Calculations on the (001) surface of Rb2CaH4 [I4/mmm] (7.3 Å film) with DFT (PBEsol) yield an electron affinity of 0.99 eV.

Calculations on the TiS (112̄0) surface [P6̄m2] (11.4 Å film) with SevenNet-0 (machine-learned potential) yield a surface energy of 1.04 J/m2.

With PET-MAD-S 1.6 (machine-learned potential), we obtain for the (001) surface of ZrSb [P213] (11.2 Å film) a surface energy of 1.13 J/m2.

With PET-OMAD-S (machine-learned potential), we obtain for the (001) surface of YGe3 [Cmcm] (7.8 Å film) a surface energy of 1.08 J/m2.